HSE06 with spin-orbit coupling where it matters, at 300 K run on MgGa2SiN4 in I-42m, tetragonal finished: valence-band DOS effective mass md* from HSE06 = 1.75 m₀
r2SCAN+rVV10 run on Dy3AsSe2 in Immm (remark: 4f moments left out) finished: net magnetization = 0.0 Bohr magnetons per atom
r2SCAN, averaged at 300 K, over all directions run on Cu2Al2SeS3 in C2, monoclinic finished: avg. mh* = 1.18 m₀
PBEsol run on intermetallic CaRhBi in Pnma, orthorhombic, (101) surface plane finished: specific surface energy = 0.8 J/m2
r2SCAN run on intermetallic ScRh2Sn2 in Pmmn, orthorhombic finished: density ρ = 8.46 g/cm3, E_compound − E_competing phases = 24 meV per atom, energy of cohesion = 5.03 eV/atom, N(EF) = 0.31 per eV per atom
r2SCAN run on hafnium telluride Hf3Te4 in P6_3/m, hexagonal, (12-30) surface plane (remark: perhaps lowered by a distortion) finished: specific surface energy = 0.7 J/m2
LDA run on Ta5Ge3B in P6_3/mcm, hexagonal finished: cell volume per atom = 15 Å³ per atom
r2SCAN run on YSc3O6 in Ia-3 finished: formation energy = -3.8 eV/atom